{"compound": "Hf₃AlB₈", "space_group": "P6/mmm, #191", "method": "r2SCAN meta-GGA", "shear modulus [GPa]": 167, "modulus of elasticity [GPa]": 405}
{"compound": "Cu₂GaAlSe₄", "space_group": "I-4, #82", "method": "r2SCAN meta-GGA", "formation energy from the elements [eV atom⁻¹]": -0.7}
{"compound": "PtGe₆₄", "space_group": "R-3m, #166", "system": "H interstitial", "method": "r2SCAN, against HSE06's band edges", "E_f(H_i⁺, E_F = E_VBM) [eV]": 1.18}
{"compound": "CuSbS (301) surface", "space_group": "Pnma, #62", "method": "r2SCAN meta-GGA", "E_vac − E_F [eV]": 4.8}